Calculated properties

Compound  Space group  Case  Functional  Remark  Result
As₂Te₃  -  neutral As monovacancy in a sheet, 35-atom cell, As-rich  rMS-RPBEl  doubtful: it includes the strain energy of another functional's geometry  formation energy 1.5 eV
tetragonal AgCu₃ (110) surface  P4/mmm  5.7 Å film  HSE06  -  DOS within ~0.2 eV of EF 0.280 states/eV per atom
orthorhombic Pd₅Zn₂Si (100) surface  Pbam  5.4 Å film  HSE12s  -  DOS within ~0.2 eV of EF 0.315 states/eV per atom
Zr3Au2Al  Fd-3m  -  SevenNet-0 (machine-learned potential)  -  enthalpy of formation -0.5 eV per atom
Sc3InAl2N6  Pm  Mg substituting for Sc (site 2 of 3), 1 in 12  r2SCAN  -  lattice parameter a 5.348 Å; unit-cell parameter b 3.101 Å; c-axis length 7.618 Å; avg. dopant–NN distance (6 neighbors) 2.261 Å; ΔV/V (per-atom volumes) -0.406 %
ZrWMo2S8  P3m1  Fe substituting for Mo (site 2 of 2), 1 in 8  rVV10  -  ΔE_sub 2.7 eV
Cd4HgSSe4  Imm2  (100) surface, 4.3 Å film  HISS  -  theoretical band-gap energy 2.8 eV
Sc4Ru3Pd  P4/mmm  neutral Ru vacancy (site 1 of 3), 32-atom cell, from the pure elements  PET-OMAD-S (machine-learned potential)  -  formation energy 1.6 eV